Q: What does DFT-PBEsol give for CsO3RbSn2 (R-3m) ([1-100], [0001] shear strain component = +1.2%)?
A: The computed band gap is 1.0 eV.

Q: What does r²SCAN+SOC give for SrTiH4 (R-3m) (at 8 GPa)?
A: The computed band gap is 0.0 eV.

Task: estimate the DFT-r2SCAN result for CaGa2MgNi (P4/mmm).
Answer: computed band gap 0.0 eV

Q: What does DFT-PBEsol give for Y2NiGe3 (P6/mmm) (-1.5% biaxial strain in the (11-20) plane)?
A: The computed band gap is 0.0 eV.

Q: What does DFT-HSE06 give for ordered RuAsTe0.5Se0.5 (P-1) (at 2 GPa)?
A: The computed band gap is 1.6 eV.

Task: estimate the DFT-PBEsol result for cubic barium nickelate (same cell size and shape as SrNiO3).
Answer: computed band gap 0.0 eV

Task: estimate the DFT-r2SCAN result for GaInSb7Sc5 (R3m) (same cell size and shape as InGaAl5Sb7).
Answer: computed band gap 0.8 eV

Q: What does DFT-HSE06 give for ordered Cs0.75Na0.25Te (Immm)?
A: The computed band gap is 1.1 eV.

Q: What does HISS give for Ti2V6Zr (C2/m) (same cell size and shape as ZrTi2Nb6)?
A: The computed band gap is 0.0 eV.

Q: What does DFT-HSE06 give for ordered Ga0.5Al1.5NAs (Cm) (ε_biax = -1.5% in the (010) plane, all other strains zero)?
A: The computed band gap is 0.6 eV.

Task: estimate the DFT-r2SCAN result for ordered YGa0.5In0.5N2 (Cmmm) (same cell size and shape as Y2ScInN4) (remark: doubtful: the gap is so narrow that the bands may be crossed or inverted).
Answer: computed band gap 0.1 eV

Q: What does DFT-HSE06 give for As2In4NP (P-4m2)?
A: The computed band gap is 0.0 eV.